First-principles data

* the gas-phase reaction Hf(CH3O)3Cp + HOSiH2OSiH2OH → Hf(OSiH2OSiH2OH)(CH3O)2Cp + CH3OH, second reactant: a molecular model of a pair of neighbouring silanols; surface modeled: silica: PW6B95-D3(BJ)//ωB97X-D3(BJ) (remark: not checked against measurements; the new group bends back onto the metal, which a surface may not allow) enthalpy of reaction at 298 K -45.7 kJ mol⁻¹
* the gas-phase ion-pair formation e⁻ + W(CO)3 → W(CO)2⁻ + CO⁺ + e⁻: PBE0-D3(BJ)//ωB97X-D3(BJ) (remark: not checked against measurements) E_th (thermochemical, 0 K) 15.35 eV